Simulation summary

## Sc₂H (P3m1, #156)
PBE results
mean atomic volume: 17.2 A^3/atom

## Be₂ReO₅F (P1̄, #2)
r2SCAN+rVV10 results
theoretical density: 4.55 g/cc
formation energy with respect to competing phases: 45 meV/atom
cohesive energy per atom: 5.81 eV atom⁻¹

## AcI₃ (actinium(III) iodide) (P6₃/m, #176), temperature: 1200
PET-MAD, by classical dynamics at 300 K results
linear thermal expansion coefficient at room temperature from molecular dynamics with a universal interatomic potential: 33.5 ppm/°C

## Li₂VIO₇ (P1, #1)
r2SCAN+U results
mean atomic volume: 11.4 A^3/atom

## post-perovskite CaPtO₃
HSE06 results
calculated E_g (direct): 3.26 eV
theoretical density: 8.29 g/cc
formation energy with respect to competing phases: 7 meV/atom

## RbPaSe₃ (Pm3̄m, #221)
r²SCAN results
theoretical density: 5.54 g/cc
formation energy with respect to competing phases: -35 meV/atom
cohesive energy per atom: 4.56 eV atom⁻¹

## CsPbO(CO₃) (Cm, #8)
r2SCAN+rVV10 results
mean atomic volume: 17.1 A^3/atom

## NiPtSi (P-62m), no spin
r²SCAN results
formation enthalpy: -0.56 eV atom⁻¹